DFT results

trimanganese silicide [#59], (1 0 0) slab, 8.2 Å film by PBEsol+DMFT → largest lasting magnetic moment of any d shell in the paramagnetic regime 1.866 μB, highest instantaneous on-site magnetic moment of the d electrons 2.656 μB, effective mass enhancement 3.021